Computed values

PbTl2GeBr6 [R3] by SevenNet-l3i5 (machine-learned potential) => lowest optical phonon at the zone centre (negative if imaginary) 21.64 cm⁻¹
MnGa [P213], at 5 GPa by MACE-MPA-0 (machine-learned potential) => lowest optical phonon at the zone centre (negative if imaginary) 72.53 cm⁻¹
Mg2GaBiO6 [R3], -4.5% biaxial strain in the (10-10) plane, other dimensions held by PBEsol => lowest optical phonon at the zone centre (negative if imaginary) 185.8 cm⁻¹, mean electronic relative permittivity 4.870, long-wavelength refractive index (mean over directions) 2.207
PdMoNb [P4/nmm], -1% (001) biaxial strain by PBEsol => lowest optical phonon at the zone centre (negative if imaginary) 106.0 cm⁻¹
AlGaMn4 [Cmmm] by HSEsol => lowest optical phonon at the zone centre (negative if imaginary) -424.6 cm⁻¹
Zn3PCl2I [Pm] by PBEsol => lowest optical phonon at the zone centre (negative if imaginary) 45.06 cm⁻¹, mean electronic relative permittivity 5.052, long-wavelength refractive index (mean over directions) 2.248
BiSrBaSbO6 [R3] by HSE06 => lowest optical phonon at the zone centre (negative if imaginary) 61.84 cm⁻¹
VClBr3 [Pmn2_1], at 1 GPa by r2SCAN+D3(BJ) => lowest optical phonon at the zone centre (negative if imaginary) -286.7 cm⁻¹
trigonal selenium, uniaxially strained by -0.75% along [1-100] by rVV10 (remark: doubtful: it relaxed to a cell whose proportions differ from the given one's by over 8%) => lowest optical phonon at the zone centre (negative if imaginary) 113.9 cm⁻¹
TiHfSi [P4/nmm], uniaxially strained by +1.6% along [110] by PBEsol => lowest optical phonon at the zone centre (negative if imaginary) 103.8 cm⁻¹
YSI [Pmmn] by PET-OMAD-S+D3(BJ) (machine-learned potential) (remark: doubtful: it relaxed to a cell whose proportions differ from the given one's by over 8%) => lowest optical phonon at the zone centre (negative if imaginary) 34.53 cm⁻¹
HfSr2S4 [Pbam], uniaxially strained by +1% along [010], zero transverse strain by PBEsol => lowest optical phonon at the zone centre (negative if imaginary) 19.18 cm⁻¹, mean electronic relative permittivity 6.215, long-wavelength refractive index (mean over directions) 2.493
PbSn3Co2 [Fmm2] by r2SCAN => lowest optical phonon at the zone centre (negative if imaginary) 87.75 cm⁻¹
Al2FeMn [P4/mmm], +1% (100) biaxial strain by r2SCAN => lowest optical phonon at the zone centre (negative if imaginary) 161.2 cm⁻¹
Al4CuAg3 [P4/mmm] by r2SCAN => lowest optical phonon at the zone centre (negative if imaginary) 30.14 cm⁻¹
Zn4HgSe2Te3 [R3m], uniaxially strained by -1.2% along [11-20] by PBEsol => lowest optical phonon at the zone centre (negative if imaginary) 18.47 cm⁻¹